Calculated properties

[DFT (r2SCAN)] amorphous 3:1:1 indium-gallium-zinc oxide, O atom (bonded to 1 In and 2 Ga; 2.67 Å from the defect) at an O vacancy holding one H (charge +1; as H on metal; the missing O was bonded to 3 In and 1 Zn; nearest metals In at 2.1 Å, In at 2.2 Å, Zn at 2.2 Å, In at 2.4 Å and Ga at 2.9 Å) (remark: not checked against measurements; a learned potential made the glass; without the cell's charged background, about 0.2 eV higher per unit of positive charge; with the core hole its sign may differ): initial-state O 1s binding-energy shift (relative to its element's mean in the defect-free film) = -0.17 eV, initial-state O 1s binding-energy shift (relative to the same atom without the defect) = 0.13 eV
[transition-state theory on ωB97M-V//r2SCAN+rVV10] bare GaP(001)(2×4) mixed-dimer surface, reaction Ga(C2H5)3(g) → Ga(C2H5)2* + C2H5* (dissociative adsorption; Ga(C2H5)2 goes to the P atom and C2H5 to the Ga atom) at the two atoms of one dimer (bare Ga and bare P), cell cross-section 2.36 nm² parallel to the surface (remark: r2SCAN+rVV10 missed its lab check on barriers): log10 of the rate constant of crossing the barrier in s⁻¹ (from the adsorbed state, 400 °C) = 9.3, log10 of the rate constant of crossing the barrier in s⁻¹ (from the adsorbed state, 550 °C) = 10.0, log10 of the rate constant of crossing the barrier in s⁻¹ (from the adsorbed state, 700 °C) = 10.5
[RPBE at r2SCAN's lattice] ordered Hf₀.₅Zr₀.₅O₂ (space group Pc, no. 7), substitutional W on the Hf site next to substitutional C on the O site, polar orthorhombic phase, Hf and Zr in alternate (001) planes, charge -1, at a 3-fold site of O, C1 symmetry, local vibrational mode: the only one, mainly a stretch of W-C (remark: its lab check passed, but had no case like this): harmonic wavenumber = 1002 cm-1
[harmonic transition-state theory on rev-vdW-DF2] SiClF₂* dissociation to SiF₂* and Cl* on Mo/Si-terminated t-MoSi₂(110) (remark: this method missed its lab check on barriers): log10 of the forward rate constant in s⁻¹ (200 °C) = 12.5, log10 of the forward rate constant in s⁻¹ (300 °C) = 12.5, log10 of the forward rate constant in s⁻¹ (400 °C) = 12.6, log10 of the backward rate constant in s⁻¹ (300 °C, per site at unit coverages) = 12.1
[RPBE//r2SCAN+rVV10] germanium (100)-(2×1) surface, dimer dangling bonds each saturated by one H, reaction Ge-H* + ZrCp(NMe2)3 → Ge-Zr(C5H5)(NMe2)2* + HNMe2 (ligand exchange on a hydrogen-ended surface), cell cross-section 1.28 nm² parallel to the surface (remark: not checked against measurements; a lower path may exist): activation barrier (from the adsorbed state) = 0.32 eV, transition-state energy (relative to the separated reactants) = 0.95 eV, reverse barrier (from the adsorbed products) = 0.17 eV, overall barrier (largest rise from any state to a later one, desorption included) = 0.95 eV
[PBE0-D3(BJ) on r2SCAN+rVV10 geometries] a-SiO₂ with a low mass density, reaction Si-O + NH3 → Si-NH2 + H-O of one molecule with one Si-O bond, for one 1.63 Å Si–O bond chosen for its low-energy transition state, attacked Si coordinated by 4 O, leaving O by 2 Si, Si–O–Si angle 125° (remark: not checked against measurements; the glass is a bond-switching model): energy of the molecule beside the bond before it reacts (relative to the free gas and the empty glass) = -0.85 eV
[PBEsol at r2SCAN's lattice] monoclinic Ga₂O₃, substitutional N on the O site next to substitutional Li on the Ga site, charge state +3, 4-fold coordinated Ga site and 3-fold coordinated O site, C1 symmetry: mean distance from N to 2 O neighbours (for the defect's N) = 1.252 Å, bond length Li-O (the shortest at the defect) = 1.730 Å
[HSE06 at r2SCAN's lattice] 4H-SiC, O at an interstitial site next to substitutional Sc on the Si site, 4H polytype, charge -1, Cs symmetry, local vibrational mode: the 3rd highest of 3, in a phonon gap (remark: its lab check passed, but had no case like this): harmonic wavenumber = 662 cm-1
[DD-PBE0 + transition-state theory with r2SCAN prefactors] H interstitial in amorphous SnO₂, mean across samples (remark: a learned potential made the glass; the activation energy is too high, to judge by measurements on In-Ga-Zn oxides): log10 of the defect's diffusivity in cm²/s (at 100 °C, Fermi level at the conduction band minimum, with trapping at charge -1) = -18.7, log10 of the defect's diffusivity in cm²/s (at 200 °C, Fermi level at the conduction band minimum, with trapping at charge -1) = -15.1, log10 of the defect's diffusivity in cm²/s (at 300 °C, Fermi level at the conduction band minimum, with trapping at charge -1) = -12.7, log10 of the defect's diffusivity in cm²/s (at 400 °C, Fermi level at the conduction band minimum, with trapping at charge -1) = -11.1
[TASK] Al vacancy near the interface of Si₃N₄ deposited on the polar faces of Al₀.₂₅Ga₀.₇₅N, 3.9-Å depth in Al₀.₂₅Ga₀.₇₅N relative to interface 2, (0001̄) (N-polar) Al₀.₂₅Ga₀.₇₅N face adjoining Si₃N₄, bonded to 4 N atoms (remark: one site in one model; a nearby site is lower; a lower state of another sort isn't counted; the defect moves or rebonds away from this site; not converged with the cell's size; the same calculation in HSE06 missed its lab check): effective correlation energy U (charge -2) = 0.32 eV
[PBEsol at r2SCAN's lattice] cubic Y₂O₃, substitutional Si on the Y site next to substitutional Ge on the Y site, charge +2, C1 symmetry, local vibrational mode: the 3rd highest of 4 found about its light atoms (remark: its lab check passed, but had no case like this): harmonic wavenumber = 730 cm-1
[ωB97X-D3(BJ)] gaseous NbCl5(OMe2)⁺, doublet, cation of: pentachloro(dimethyl ether)niobium: zero-point energy = 2.458 eV
[HISS] Se at the site of a nitrogen dangling bond with three Ga neighbours, near the interface of Si₃N₄ grown on the polar faces of GaN, in the GaN, 1.1 Å away from interface 2 with Si₃N₄, nitrogen face (0001̄) (remark: one site in one model; the defect moves or rebonds away from this site; its depth differs with its charge; the same calculation in HSE06 missed its lab check): transition level above valence band of GaN (+2/0) = 1.80 eV
[B3LYP-D4/C-PCM] intermediate in the aqueous cleavage of the Si-Si bond of Si(OH)-Si at a corner of a ten-atom cage cut from silicon and capped with H, as on a (111) face (a cluster model of silicon) by HF with H3O⁺, 3 further explicit waters, etchant at 1 mol/L, its parts already together, associative path; at this point: adduct: Si-Si distance (bond to the leaving group) = 2.355 Å, Si-F distance (new bond) = 1.840 Å, angle between the new bond and the bond to the leaving group = 90 degrees
[LAK on r2SCAN geometries] amorphous In-Ga-Zn oxide (In:Ga:Zn = 1:1:2), O atom (of those within 4 Å) whose 1s level changes most at an O vacancy holding one H (charge +1) (remark: such values missed their lab check; a learned potential made the glass; some sites include a lasting rearrangement of the glass): size of the quadrupole coupling C_Q of ¹⁷O (mean over 24 sites) = 3.43 MHz, size of the quadrupole coupling C_Q of ¹⁷O (lowest of 24 sites) = 1.67 MHz, size of the quadrupole coupling C_Q of ¹⁷O (highest of 24 sites) = 5.61 MHz, scatter (1σ) of the size of the quadrupole coupling C_Q of ¹⁷O (over 24 sites) = 1.23 MHz, size of the quadrupole coupling C_Q of ¹⁷O (mean over the 3 sites where it's bonded to 1 Ga and 2 Zn) = 4.31 MHz, size of the quadrupole coupling C_Q of ¹⁷O (mean over the 3 sites where it's bonded to 1 Ga and 3 Zn) = 2.94 MHz
[hybrid DFT (HSE06)] Si₃N₄/Si(001), N atom (bonded to 3 Si at 1.74 to 1.78 Å; 4.3 Å from the defect's centre; 4.5 Å into the amorphous Si3N4 from the interface) at an N vacancy (charge +1; 1.6 Å into the amorphous Si3N4 from the interface) in a stack (remark: one small model of the interface): intrinsic-atomic-orbital (IAO) charge of N (ground state) = -1.07 e
[r2SCAN+rVV10] clean (110)-oriented GaSb surface, reaction In (adatom) + Ga (top layer) → In (top layer) + Ga (adatom) (incorporation of an adatom), cell cross-section 1.58 nm² parallel to the surface (remark: includes a rearrangement of the surface): Bader charge of the In atom (as an adatom) = 0.37 e
[optB88-vdW//rev-vdW-DF2] NO(ads) on Mo(110) precovered with cyclopentadienyl (Cp) groups at 2.3 per nm², 1.75 nm² of surface per periodic cell (remark: the same calculation in rev-vdW-DF2 missed its lab check on clean surfaces; the clean surface's cell may differ in width): change in adsorption energy from the clean surface (positive if weaker) = -0.15 eV
[r2SCAN molecular dynamics] bare monoclinic HfO2(-111), one impact of a neutral 5 eV H atom, incident along the normal, on a line that passes 0.80 Å from O 1.2 Å below the top and 1.59 Å from Hf 1.2 Å below the top, slab at 0 K, depths below the host's highest atom, negative above it (remark: the total energy wasn't well conserved; one trajectory, not a mean): kinetic energy of the projectile (at 14.6 fs) = 3.14 eV, kinetic energy of the projectile (at 17.1 fs) = 3.29 eV, kinetic energy of the projectile (at 31.1 fs) = 0.42 eV, kinetic energy of the projectile (at 46.7 fs) = 2.10 eV, kinetic energy of the projectile (at 87.5 fs) = 1.31 eV, kinetic energy of the projectile (at 152.1 fs) = 0.96 eV
[r2SCAN+rVV10] non-crystalline CaMgSi₂O₆, reaction Mg-O + NH3 → Mg-NH2 + H-O of one molecule with one Mg-O bond, at one 2.01 Å bond picked for a low transition state, with the attacked Mg bonded to 4 O, and the leaving O to 1 Si, 2 Mg and 1 Ca at angles of 87°, 113° and 126° to the bond (remark: a learned potential made the glass): computed gap of the cell at Γ (before the molecule comes) = 4.63 eV, computed gap of the cell at Γ (with the molecule beside it, before it reacts) = 4.65 eV, computed gap of the cell at Γ (at the transition state) = 4.28 eV, computed gap of the cell at Γ (in the product) = 3.55 eV
[LAK on r2SCAN geometries] amorphous In-Ga mixed oxide with a molar In-to-Ga ratio of 2:1, O atom (bonded to 2 In and 1 Ga; 3.73 Å from the defect) at interstitial H (charge -1; as a hydroxyl; nearest metals In at 2.6 Å, In at 2.8 Å, In at 2.8 Å, In at 2.8 Å and Ga at 2.8 Å) (remark: such values missed their lab check; a learned potential made the glass; metals trap two of the electrons, and in HSE06 such forms are almost never as stable as charge +1; includes a lasting rearrangement of the glass): quadrupole coupling C_Q of ¹⁷O = 5.17 MHz
[HSE06 on r2SCAN geometries] amorphous In-Ga-Zn oxide (In:Ga:Zn = 3:2:1), O atom (bonded to 2 In and 1 Ga; 2.86 Å from the defect) at an O vacancy holding one H (charge -1; as H on metal; the missing O was bonded to 3 In; nearest metals In at 1.9 Å, In at 2.0 Å, In at 2.4 Å, In at 3.0 Å and Ga at 3.5 Å) (remark: such values missed their lab check; a learned potential made the glass; metals trap two of the electrons, and in HSE06 such forms are almost never as stable as charge +1): quadrupole coupling C_Q of ¹⁷O = 3.51 MHz
[binary-encounter-Bethe (BEB) theory on G0W0 levels//ωB97X-D3(BJ)] gaseous Ni(EtCp), name: (ethylcyclopentadienyl)nickel (remark: not checked against measurements): electron-impact ionization rate coefficient (Maxwellian electrons, kT = 2 eV) = 1.2e-15 m³/s, electron-impact ionization rate coefficient (Maxwellian electrons, kT = 3 eV) = 7e-15 m³/s, electron-impact ionization rate coefficient (Maxwellian electrons, kT = 5 eV) = 3.6e-14 m³/s, electron-impact ionization rate coefficient (Maxwellian electrons, kT = 10 eV) = 1.6e-13 m³/s
[LAK on r2SCAN geometries] amorphous 5:1:6 indium-gallium-zinc oxide, H atom (neighbours Zn at 1.71 Å (which has 3 O), In at 1.83 Å (4 O); nearest O at 2.51 and 2.52 Å) at an O vacancy holding one H (charge -1; as H on metal; the missing O was bonded to 2 In and 2 Zn; nearest metals Zn at 1.8 Å, In at 1.9 Å, In at 1.9 Å, Zn at 2.5 Å and Zn at 3.1 Å) (remark: such values missed their lab check, which had only other elements; a learned potential made the glass; the structure isn't a minimum in HSE06; metals trap two of the electrons, and in HSE06 such forms are almost never as stable as charge +1): quadrupole coupling C_Q of ²H = 0.049 MHz, field-gradient asymmetry η = 0.75